DFT results

Calculations on interstitial H near the interface of Al2O3 on Al0.25Ga0.75N(0001) (4.8 Å into the amorphous Al2O3 from interface 1, the Ga face, (0001), of Al0.25Ga0.75N against Al2O3, bonded to 1 O at charge +1, bonded to 1 Al at charge -1) with HSE06 hybrid DFT (remark: one site in one model; shallow levels aren't counted) yield a stable charge with the Fermi level at the VBM of Al0.25Ga0.75N of 1 e and a stable charge with the Fermi level at the CBM of Al0.25Ga0.75N of -1 e.